## phosphorus at the coincidence-lattice interface of rhodium (111) with the nitrogen-terminated (0001) face of WC-type TaN, one solute atom per 1.00 nm², matched at 16:13 surface cells, rotated by 13.9°, TaN strained by 1.5% and 1.5%
PBEsol results
remark: the same calculation in r2SCAN missed its lab check; an idealized interface, with no sites tried inside the TaN; the fracture surfaces are metastable
Rice-Wang embrittlement energy per solute atom, signed negative for embrittlers and positive for cohesion enhancers, solute ending up on the TaN fracture surface: -0.27 eV

## P substituting for Al at the Σ5 (210)[001] symmetric tilt grain boundary in L1_2-Al$_3$Sc, one solute atom per 1.12 nm²
RPBE results
remark: not checked against measurements
Rice-Wang ΔW$_{sep}$ per solute, no solute migration to a better surface site after cleavage (< 0 embrittling): -0.35 eV

## Al at the Cu(111)/Ti(0001) coincidence interface, one solute atom per 0.66 nm², matched at 4:3 surface cells, rotated by 30°, Ti strained by -0.6% and -0.6%
RPBE results
remark: the same calculation in r2SCAN missed its lab check; an idealized interface, with no sites tried inside the Ti; the conductor would break within itself first
Rice-Wang change in work of separation per solute atom, solute on the Cu fracture surface (negative if embrittling): -0.01 eV

## Ag-doped (10$\bar{1}$2)[1$\bar{2}$10] symmetric tilt GB in hcp Ru, one solute atom per 0.69 nm²
PBEsol results
remark: only its sign in r2SCAN was checked against measurements
Rice-Wang ΔW$_{sep}$ per solute, no solute migration to a better surface site after cleavage (< 0 embrittling): -0.42 eV

## Ti at the coincidence interface of Ru(0001) with Ti-terminated TiN(111), one solute atom per 1.01 nm², matched at 16:13 surface cells, rotated by 13.9°, TiN strained by 0.3% and 0.3%
PBEsol results
remark: the same calculation in r2SCAN missed its lab check; an idealized interface, with no sites tried inside the TiN; the conductor would break within itself first
Rice-Wang embrittlement energy per solute atom, signed negative for embrittlers and positive for cohesion enhancers, solute ending up on the TiN fracture surface: 2.10 eV

## silver at the coherent interface between copper (111) and bilayer hexagonal BN, one solute atom per 0.66 nm², matched at 1:1 surface cells, rotated by 0°, BN strained by 0.7% and 0.7%
RPBE+D4 results
remark: the same calculation in r2SCAN missed its lab check; an idealized interface, with no sites tried inside the BN; includes a transfer of charge that parted faces wouldn't have
Rice-Wang embrittlement energy per solute atom, signed negative for embrittlers and positive for cohesion enhancers, solute ending up on the BN fracture surface: 2.48 eV

## Mg at the Σ13 symmetric tilt grain boundary of bcc Mo with boundary plane (431) and tilt axis [$\bar{1}$11], one solute atom per 1.01 nm²
RPBE results
remark: only its sign in r2SCAN was checked against measurements
Δ(2γ_int) per solute atom in the Rice-Wang model, solute at its most stable site on either fracture surface (negative = embrittling): -1.20 eV

## boron at the coincidence-lattice interface of copper (111) with the nitrogen-terminated (111) face of TiN, one solute atom per 0.66 nm², matched at 4:3 surface cells, rotated by 30°, TiN strained by -2.4% and -2.4%
RPBE results
remark: the same calculation in r2SCAN missed its lab check; an idealized interface, with no sites tried inside the TiN
Rice-Wang embrittlement energy per solute atom, signed negative for embrittlers and positive for cohesion enhancers, solute ending up on the TiN fracture surface: -1.52 eV

## silicon at the coincidence interface joining Cu(111) to a graphene bilayer, one solute atom per 0.66 nm², matched at 12:13 surface cells, rotated by 16.1°, graphene strained by -1.5% and -1.5%
r²SCAN+rVV10 results
remark: the same calculation in r2SCAN missed its lab check; an idealized interface, with no sites tried inside the graphene
Rice-Wang change in work of separation per solute atom, solute on the Cu fracture surface (negative if embrittling): -0.07 eV
solute-induced change in work of separation, with the solute on the Cu side after fracture: -0.02 J/m2

## Al substituting for Si at the coincidence interface of C54 TiSi2(001) with Ru(0001), one solute atom per 0.79 nm², matched at 1:3 surface cells, rotated by 29.9°, Ru strained by 2% and 1.4%, with a the shortest axis and c the longest
RPBE results
remark: the same calculation in r2SCAN missed its lab check; an idealized interface, with no sites tried inside the Ru; the conductor would break within itself first
Rice-Wang change in work of separation per solute atom, solute on the Ru fracture surface (negative if embrittling): -0.13 eV

## interstitial O at the coincidence interface of Pnma NiSi(010) with Ta-terminated WC-type TaN(0001), one solute atom per 1.42 nm², matched at 5:19 surface cells, rotated by 7.4°, TaN strained by 3.5% and -3%
RPBE results
remark: the same calculation in r2SCAN missed its lab check; an idealized interface, with no sites tried inside the TaN; the conductor would break within itself first
Rice-Wang embrittlement energy per solute atom, signed negative for embrittlers and positive for cohesion enhancers, solute ending up on the NiSi fracture surface: -0.88 eV

## B at the coincidence boundary between Ru (0001) and 3C-SiC (111) terminated by Si, one solute atom per 0.76 nm², matched at 4:3 surface cells, rotated by 30°, SiC strained by 1.4% and 1.4%
PBEsol results
remark: the same calculation in r2SCAN missed its lab check; an idealized interface, with no sites tried inside the SiC; a lower, rearranged form isn't counted
Rice-Wang change in work of separation per solute atom, solute on the Ru fracture surface (negative if embrittling): 0.42 eV